GGA-PBEsol predicts that AlGeAs (Imm2) has a refractive index from the PBEsol electronic dielectric constant of 3.73 and a lowest momentum-conserving phonon energy for the band-edge transition of 6.7 meV.